{"formula": "a-Ta2O5 with a surface OH coverage of 4.7 per nm²", "case": "reaction C4H9S* + H2 → BuSH + H* at a full inhibitor layer of butanethiol (bound by BuSH + OH* → C4H9S* + H2O; 3.1 per nm²), 1.27 nm² cell", "xc": "ωB97M-V//r2SCAN+rVV10", "remark": "r2SCAN+rVV10 missed its lab check on layers' densities and losses; one patch of a glass that a learned potential made; the slab has a lower form", "transition-state energy relative to the adsorbed state [eV]": 1.34, "ETS − E(separated reactants) [eV]": 1.24, "reaction energy before product desorption, relative to the separated reactants [eV]": 0.56, "E(separated products) − E(separated reactants) [eV]": 1.46, "energy cost of desorbing the volatile by-product [eV]": 0.90}
{"formula": "otherwise H-terminated Si(110)", "case": "band of the rock of GeH3 bonded to Ge (2 modes per cell) at the reacting site before the step GeH3* → GeH* + H2(g) (at two bonded surface atoms (Ge-GeH3 and Ge-H)), 1.3 nm² cell", "xc": "rev-vdW-DF2", "ω_harm (intensity-weighted mean) [cm^-1]": 447}